When TaMnAl (Imma, No. 74) is calculated with r2SCAN, the volume is 15.0 Å³ per atom.
When the (10-10) surface of Ta2AuAl3 (P63/mmc) is calculated with r2SCAN, the surface energy σ is 2.15 J/m2.
When HfW3N4 (Pm-3m, No. 221) is calculated with r2SCAN, the net spin moment is 0.00 μB/atom.
We ran r²SCAN+U on HfV2O6 (P4_2/mnm, No. 136) and found that its modulus of elasticity in shear is 116 GPa and its E is 301 GPa.